Computed values

LAK on r²SCAN geometries predicts that a Zn atom (bonded to 3 O; 3.66 Å from the defect) at interstitial H (charge -1; as H on metal; nearest metals In at 1.7 Å, Ga at 3.1 Å, Ga at 3.5 Å, Zn at 3.7 Å and Ga at 3.7 Å) in reduced-density amorphous InGaZnO4 (ρ = 5.24 g cm⁻³) (remark: such values missed their lab check; a learned potential made the glass; usually not the lowest form at this charge) has a ⁶⁷Zn NQCC (C_Q) of 48.8 MHz.